First-principles data

1. amorphous gallium zinc oxide with an atomic Ga:Zn ratio of 2:1, O atom (bonded to 2 Ga and 1 Zn; to 3 Ga without the defect; 1.82 Å from the defect) at an O vacancy (charge +2; the missing O was bonded to 2 Ga and 1 Zn; nearest metals Zn at 1.8 Å, Ga at 2.1 Å, Ga at 2.6 Å, Zn at 3.0 Å and Ga at 3.3 Å): LAK on r2SCAN geometries (remark: such values missed their lab check; a learned potential made the glass) electric quadrupole coupling constant C_Q of the O-17 nucleus 5.08 MHz
2. amorphous In-Ga-Zn oxide (In:Ga:Zn = 5:1:6), In atom (with a share of the trapped electrons; neighbours O at 2.13, 2.13 and 2.22 Å; nearest metal Ga at 2.95 Å; 1.57 Å from the defect) at an O vacancy (charge 0; the missing O was bonded to 2 In and 1 Ga; nearest metals In at 1.6 Å, Ga at 1.7 Å, In at 2.4 Å, Zn at 3.3 Å and In at 3.6 Å): LAK on r2SCAN geometries (remark: such values missed their lab check, which had only other elements; a learned potential made the glass; it may ionize in a larger cell) nuclear quadrupole interaction constant C_Q(¹¹⁵In) 246 MHz, asymmetry parameter η of the electric field gradient tensor 0.50
3. aqueous conversion of [Cd(C5H7O2)(OH)(H2O)2] (distorted trigonal bipyramidal, singlet, ligand bound by 2 carbonyl O) to [Cd(C5H7O2)(OH)] (trigonal planar, singlet, ligand bound by 2 carbonyl O), balanced by liquid water; ligand, in any protonation state: acetylacetonate: LC-ωPBE-D3(BJ)/SMD//B3LYP-D4 with no outer waters (remark: not checked against measurements) ΔG°(25 °C) 7.8 kJ/mol
4. Zn7MgSe8 [F-43m], aluminum-for-magnesium substitution (AlMg), an ordered alloy: r2SCAN with HSE06 band edges + a hydrogenic model with r2SCAN's band mass (remark: the host's gap may be too narrow; this method missed its lab check) donor level (1+/0) above E_v 2.47 eV, donor level (1+/0) below E_c 0.02 eV
5. elemental rhodium (Rh) [Fm-3m], substitutional V on the Rh site at the 1/2⟨110⟩ edge dislocation, Burgers vector 1/2⟨110⟩, line along ⟨112⟩, glide plane (111), one defect per 9.3 Å of line: r2SCAN on PBEsol geometries (remark: this method missed its lab check in other metals) segregation energy to the dislocation, sign chosen so that positive means attraction 0.15 eV
6. m-hafnium(IV) oxide, complex of a tin-for-hafnium substitution and a niobium-for-hafnium substitution (SnHf–NbHf), charge 0, spin 1/2, about C1 symmetry, nucleus: O with 3 Hf at 2.14 to 2.25 Å and 1 Sn at 2.21 Å, 4.0 Å from the atom with the most spin: PBEsol on HSE06 geometries isotropic ¹⁷O HFCC -10.9 MHz, anisotropic ¹⁷O hyperfine coupling constant b (A∥ = a + 2b) -1.22 MHz, electric quadrupole interaction constant eQV_zz/h of O-17 -1.96 MHz, Voronoi spin population of the atom 0.011 electrons
7. amorphous InGaZnO_x (In/Ga/Zn molar ratio 2/1/3), Zn atom (bonded to 4 O; to 5 O without the defect; 3.76 Å from the defect) at an O vacancy holding one H (charge -1; as H on metal; the missing O was bonded to 2 In and 2 Zn; nearest metals Zn at 1.7 Å, In at 1.8 Å, Zn at 2.0 Å, In at 2.4 Å and In at 3.5 Å): LAK on r2SCAN geometries (remark: such values missed their lab check; a learned potential made the glass; it may ionize in a larger cell; metals trap two of the electrons, and in HSE06 such forms are almost never as stable as charge +1) electric quadrupole interaction constant C_Q(⁶⁷Zn) 15.1 MHz
8. amorphous In-Ga-Zn oxide (In:Ga:Zn = 4:2:3), O atom (neighbours Zn at 1.96 Å (which has 3 O), Zn at 2.00 Å (4 O), In at 2.16 Å (5 O), In at 2.20 Å (4 O); 2.58 Å from the defect) at an O vacancy (charge 0; the missing O was bonded to 2 In and 1 Zn; nearest metals In at 1.8 Å, Zn at 2.0 Å, In at 2.1 Å, In at 3.5 Å and Ga at 3.5 Å): r2SCAN with half a core hole (remark: such values missed their lab check; a learned potential made the glass) O K-edge XAS onset shift vs. the same atom in the defect-free structure 0.11 eV, shift in the center of gravity of the O K-edge absorption relative to the same atom without the defect -0.16 eV
9. amorphous indium gallium oxide with an atomic In:Ga ratio of 1:2, Ga atom (neighbours O at 1.87, 1.92, 2.13 and 2.18 Å; H at 1.55 Å; nearest metal Ga at 2.87 Å; 1.55 Å from the defect) at an O vacancy holding one H (charge +1; as H on metal; the missing O was bonded to 2 In and 1 Ga; nearest metals Ga at 1.9 Å, In at 2.7 Å, Ga at 3.0 Å, Ga at 3.2 Å and In at 3.2 Å): LAK on r2SCAN geometries (remark: such values missed their lab check; a learned potential made the glass) C_Q(⁷¹Ga) -39.7 MHz, asymmetry parameter η of the electric field gradient tensor 0.48
10. amorphous In-Zn oxide (In:Zn = 1:2), In atom (neighbours O at 2.05, 2.05, 2.14, 2.19 and 2.35 Å; nearest metal Zn at 2.84 Å; 4.97 Å from the defect) at an O vacancy with one H 3.9 Å away (charge 0; as H on metal; the missing O was bonded to 1 In and 3 Zn; the metals nearest to the vacant site are In at 1.9 Å, Zn at 1.9 Å, In at 2.4 Å, In at 2.6 Å and Zn at 3.2 Å): HSE06 on r2SCAN geometries (remark: a learned potential made the glass; it may ionize in a larger cell; this form is never the stable one in HSE06) s contribution to the local spin moment in the PAW sphere 0.001 electrons, spin-up minus spin-down p occupancy of the atom's PAW sphere 0.001 electrons, d-orbital spin population in the atom's PAW sphere 0.000 electrons
11. (100) AgCl, reaction Ag* + PMe3(g) → Ag(PMe3)* at a top Ag atom (originally bonded to 4 Cl), 1.81 nm² cell: HSE06-D3(BJ)//r2SCAN+rVV10 (remark: not checked against measurements; the whole slab distorted, so it may not be the real surface) reaction energy for uptake of the ligand -1.48 eV
12. bare Ru(0001) surface, ordered monolayer of the sulfonic acid C10H5F17O3S (R-SO3H → RSO3* + ½ H2, R = 1H,1H,2H,2H-perfluorodecyl), 2.27 molecules per nm², 1 per cell: rev-vdW-DF2 (remark: this kind of calculation missed its lab check) d_SAM (top uncoated-surface atom to top adsorbate atom, excl. H) 12.1 Å
13. gas-phase protolysis Ru(acac)2(CO)2 + CH3CH(CH3)OH → Ru(CH3CH(CH3)O)(acac)(CO)2 + Hacac, Hacac: acetylacetone (enol), acac: acetylacetonate: ωB97X-D3(BJ) length of the new ruthenium–oxygen bond in the first reaction product 1.92 Å, Mayer bond order of the first product's new ruthenium–oxygen bond 0.88, Hirshfeld stockholder charge on the first product's ruthenium atom 0.50 e, H–O internuclear separation for the new bond in the second-listed product 1.01 Å, Mayer bond order of the new H-O bond in the second product 0.86
14. gaseous Al(NEt2)2, name: bis(diethylamido)aluminium: G0W0@ωB97X-D3(BJ)//ωB97X-D3(BJ) (remark: not checked against measurements) ionisation energy of occupied level 7, counted from the highest, degenerate levels grouped 11.8 eV, ionisation energy of occupied level 8, counted from the highest, degenerate levels grouped 12.1 eV, ionisation energy of occupied level 9, counted from the highest, degenerate levels grouped 12.5 eV, ionisation energy of occupied level 10, counted from the highest, degenerate levels grouped 13.0 eV, ionisation energy of occupied level 11, counted from the highest, degenerate levels grouped 13.4 eV, ionisation energy of occupied level 12, counted from the highest, degenerate levels grouped 13.7 eV
15. amorphous gallium zinc oxide with an atomic Ga:Zn ratio of 1:5, O atom (bonded to 3 Zn; to 4 Zn without the defect; 2.69 Å from the defect) at an O vacancy (charge 0; the missing O was bonded to 4 Zn; nearest metals Zn at 1.6 Å, Zn at 1.7 Å, Zn at 1.9 Å, Zn at 2.4 Å and Zn at 3.1 Å): HSE06 on r2SCAN geometries (remark: such values missed their lab check; a learned potential made the glass) electric quadrupole coupling constant C_Q of the O-17 nucleus 3.37 MHz
16. anatase cell of 12 TiO2 units with 2 Zn and 4 Ta occupying Ti positions, lowest arrangement found, stress-free: DFT-LDA (remark: the same calculation in r2SCAN+rVV10 missed its lab check; these methods wrongly put other TiO2 phases below rutile) E − E_rutile 9.0 meV per formula unit
17. ZB ZnO containing 4.17% lithium and 4.17% scandium (cation basis), stress-free, one quasi-random Zn44Li2Sc2O48 cell: HSE06 on r2SCAN+rVV10 geometries (remark: not checked against measurements) VBM relative to wurtzite, aligned at the anions 0.10 eV, CBM relative to wurtzite CBM (aligned at the anions) -0.15 eV
18. reaction AlH2(EtCp)* → AlH2* + (EtCp)* on Al-terminated Ni2Al3(10-11): rev-vdW-DF2 (remark: this method missed its lab check; an adsorbate's ring lies on the surface, and has nearly left its metal) energy barrier for the surface reaction from the adsorbed initial state 0.49 eV
19. amorphous Hf2Si2O5N2, reaction Si-N + HBr → Si-Br + H-N of one molecule with one Si-N bond, at one 1.75 Å bond picked for a low transition state and as typical, with the attacked Si bonded to 2 O and 2 N, and the leaving N to 3 Si at angles of 110° and 120° to the bond: PBE0-D3(BJ) on r2SCAN+rVV10 geometries (remark: barely checked against measurements; a learned potential made the glass; other bonds change too; probably about 0.2 eV too low, to judge by coupled cluster on molecules; the search is unsure in glasses with a metal; the attacked bond doesn't fully break; a higher saddle may lie on the way) E_TS (vs. free gas + empty glass) 1.69 eV
20. HCO(ads) → CO(ads) + H(ads) on Al/Cu-terminated η2-CuAl(001) in the b < c < a axis setting: optB88-vdW//rev-vdW-DF2 (remark: not checked against measurements) ΔE_r (each adsorbed species calculated separately) 0.70 eV
21. Si-H bond cleavage of cluster SiH2(CH3)-H (H-rich SiC or SiCO model) by HF2⁻(aq), 3 further explicit waters, etchant at 1 mol/L, associative path: DLPNO-CCSD(T)/CBS//B3LYP-D4 plus ωB97M-V/SMD solvation (remark: this method missed its lab check; in ωB97M-V/SMD it lies below a neighboring minimum, so is no barrier from that side) free energy of the Si–H cleavage/H-transfer transition state TS2 at 25 °C relative to the reactants at infinite separation 79.2 kJ/mol
22. zero-bias junction of w-Zn0.67Mg0.33O(0001) with Zr-terminated ZrN(111) on both sides, 8 cation planes thick, ordered alloy with zigzag chains of the rarer cation, rock-salt ZrN strained to fit the film, single domain: LDA on r2SCAN+rVV10 geometries (remark: the same calculation in r2SCAN+rVV10 missed its lab check; an interface reacted; carriers spilled into the film in r2SCAN+rVV10, so barriers and fields reflect a pinned band edge, not the interface; includes any change in the interface's bonding) change in electron Schottky barrier height on polarization reversal (P away from minus toward the electrode) 0.57 eV
23. amorphous gallium zinc oxide with an atomic Ga:Zn ratio of 5:1, Ga atom (neighbours O at 1.83, 1.94, 1.98 and 2.20 Å; H at 1.55 Å; nearest metal Ga at 3.00 Å; 1.55 Å from the defect) at interstitial H (charge -1; as H on metal; nearest metals Ga at 1.5 Å, Ga at 2.4 Å, Ga at 2.6 Å, Ga at 3.0 Å and Ga at 3.1 Å): r2SCAN meta-GGA (remark: such values missed their lab check; a learned potential made the glass; usually not the lowest form at this charge) C_Q(⁷¹Ga) -23.4 MHz, asymmetry parameter η of the electric field gradient tensor 0.78
24. bare bixbyite In2O3(111), Cl atom (in ClH2Si; bonded to Si) of reacted SiH2Cl2 (split into ClH2Si (on O) and Cl (on In)), coverage 0.56 per nm²: HSE06 ΔSCF on r2SCAN+rVV10 geometries (remark: not checked against measurements; other products may be lower) Cl 2p3/2 binding energy shift relative to Cl bonded to Si in gas-phase SiH2Cl2 -0.70 eV